First-principles data

compound & case & functional & remark & result \\
\hline
SiH$_{2}$Cl$_{2}$/MgO(100), clean surface & not dissociated, surface concentration 0.71E14 cm-2 & r²SCAN+rVV10 & a bond of the surface opens & q$_{ads}$ (Bader, net) -0.10 e; change in vacuum level on adsorption 0.99 eV \\
gas-phase reaction Ti(OMe)3(OEt) → Ti(OMe)3 + OEt & - & a collision-limit estimate on ωB97M-V//PBE0-D3(BJ) & not checked against measurements; unsure, as CCSD(T) disagrees & log10 of an upper bound on the high-pressure rate constant in s⁻¹ at 200 °C -19.7; log10 of an upper bound on the high-pressure rate constant in s⁻¹ at 300 °C -12.4; log10 of an upper bound on the high-pressure rate constant in s⁻¹ at 400 °C -7.4 \\
H$_{2}$* → 2 H* on O-precovered Rh(111) (7.9 O/nm²) & lateral cell area: 1.01 nm² & optB88-vdW//rev-vdW-DF2 & not checked against measurements; the search may have missed a lower arrangement of the layer & reaction energy relative to isolated adsorbed species, without coadsorbate interactions -0.17 eV \\
the reaction SiH2OH* → SiH2* + OH* on Ru(0001) & - & r²SCAN+rVV10//rev-vdW-DF2 & the same calculation in rev-vdW-DF2 missed its lab check; a bond is so stretched that an adsorbate may be little more than its pieces; the barrier may be far too high, as the path may not begin at the reactant's lowest pose & reaction barrier measured from the adsorbed reactant 1.17 eV \\
amorphous SiO$_{2}$ with an orthorhombic Hf$_{0.5}$Zr$_{0.5}$O$_{2}$(100) overlayer & O atom (bonded to 1 Si at 1.67 Å, 1 Zr at 2.03 Å and 1 Hf at 2.32 Å; 2.0 Å from the defect's centre; 0.1 Å into the amorphous SiO2 from the interface) at an O vacancy (charge 0; 0.3 Å into the orthorhombic Hf0.5Zr0.5O2 from the interface) in a stack & PBEsol ΔSCF on HSE06 geometries & atoms' shifts narrowly missed their lab check; one small model of the interface; the alloy is an ordered stand-in; includes this model's interface dipole & core-level O 1s binding-energy shift (relative to the mean line inside the orthorhombic Hf0.5Zr0.5O2 without the defect) 0.40 eV; initial-state part of the O 1s shift (relative to the mean line inside the orthorhombic Hf0.5Zr0.5O2 without the defect) 0.02 eV; total minus initial-state O 1s binding-energy shift, both referenced to the average inside orthorhombic Hf$_{0.5}$Zr$_{0.5}$O$_{2}$ without the defect 0.38 eV \\
gaseous ScFCl & name: chlorofluoroscandium & ωB97M-V//ωB97X-D3(BJ) & not checked against measurements & first adiabatic ionization energy 7.08 eV \\
gaseous MoOCl(NH2)⁻ & doublet, anion of: amidochlorooxomolybdenum & ωB97X-D3(BJ) & - & Hirshfeld charge q(Mo) 0.21 e; Hirshfeld charge q(O) -0.47 e; Hirshfeld charge q(Cl) -0.41 e; net charge on the amido ligand from Hirshfeld population analysis -0.32 e; spin population (Hirshfeld) of the molybdenum atom 0.94; spin population (Hirshfeld) of the oxygen atom -0.03 \\
(101)-oriented α-cristobalite SiO$_{2}$ with a single-silanol surface concentration of 4.9 × 10¹⁴ cm⁻² & F atom (in a molecule with no bond to the surface; bonded to C; one of 3 alike) of intact adsorbed CF3COOH, adsorbate coverage of 0.61 per nm² & r²SCAN ΔSCF on r²SCAN+rVV10 geometries & its lab check passed, but had no case like this & F 1s BE (vs. E$_{vac}$ of the adsorbate-free surface, one-point calibration to experiment) 694.18 eV \\
hydroxylated monoclinic ZrO2(-111), with 4.5 bridging OH per nm², carrying the product of O-H* + Ru(tmm)(CO)3 → O-Ru(CO)3(tmm·H)* & reaction Ru(CO)3(tmm·H)* + H2 → RuH(CO)3* + tmm·H2, 1.33 nm² periodic slab, gas held at 10 Pa & transition-state theory on rev-vdW-DF2//r²SCAN+rVV10 & not checked against measurements; with estimated vibrations & log10 of the forward rate constant from the adsorbed state (s⁻¹) at 250 °C 0.1 \\
amorphous Si3N4 with 4.3 NH2 and 4.3 NH per nm² & reaction [C5H7O2]* + RuCpEt(CO)2 → [C5H7O2]Ru(C5H5)Et(CO)* + CO (RuCpEt(CO)2 = dicarbonyl(cyclopentadienyl)(ethyl)ruthenium) at a full inhibitor layer of acetylacetone (enol) (bound by Hacac + NH2* → C5H7O2* + NH3; 3.4 per nm²), less one molecule per cell,, 1.16 nm² cell, gas at 10 Pa & transition-state theory on optB88-vdW//r²SCAN+rVV10 & not checked against measurements; an unconfirmed saddle; its edge-sharing tetrahedra may be unusually reactive; one patch of a glass that a learned potential made; the separated products may be too high; the slab has a lower form; with estimated vibrations & log10 of net reaction events per site per second at 150 °C, disregarding competing reactions -19.3; log10 of net reaction events per site per second at 250 °C, disregarding competing reactions -16.1; log10 of net reaction events per site per second at 350 °C, disregarding competing reactions -13.9 \\
amorphous InGaZnO$_{4}$ quenched at 270 K/ps & O atom (neighbours Zn at 1.84 Å (which has 3 O), Ga at 1.89 Å (5 O), Zn at 1.92 Å (4 O)), defect-free quenched configuration #2, spectral broadening 1 eV, measured ZnO peak used as the energy calibration standard & LAK with a full core hole on r²SCAN geometries & not checked against measurements; a learned potential made the glass & O K-edge absorption cross section at the 1st of 4 peaks 0.96 Mb; cross section at the 2nd of 4 maxima in the O K-edge NEXAFS 0.51 Mb; O K-edge absorption cross section at the 3rd of 4 peaks 0.60 Mb; maximum cross-section of the 4th of 4 peaks in the O K-edge absorption spectrum 0.59 Mb \\
Ti-substituted InGaZnO$_{4}$ (R3m, 25% of the Zn sublattice, 3.1×10²¹ cm⁻³) & crystalline, Ga and Zn in distinct layers, ordered neutral dopants, lattice constants fixed at pristine r2SCAN values, SOC neglected & LAK on r²SCAN geometries & not checked against measurements; dopant states pin the Fermi level, so the carrier count is an estimate & CBM energy of the doped crystal relative to the pristine CBM, after alignment at the host cores 0.045 eV; retained spectral weight at the conduction band minimum (CBM) 97 %; Ti contribution to the conduction band minimum 1.2 %; spin splitting at the bottom of the conduction band (E$_{minority}$ − E$_{majority}$) 0.024 eV \\